Computed values

r2SCAN+rVV10 run on α-cristobalite SiO2(101) with 4.9 single silanols per nm², band of the bend of OH bonded to Si and Zn (one mode per cell) at the reacting site before the step Zn-O-H* + HfCl4 → Zn-O-HfCl3* + HCl (earlier: ZnMe2 binds at O-H and loses Me as CH4, then H2O replaces the grafted group's Me with OH, releasing CH4), 1.6 nm² cell (remark: not checked against measurements) finished: infrared intensity (per cell, field normal to the surface) = 38 km/mol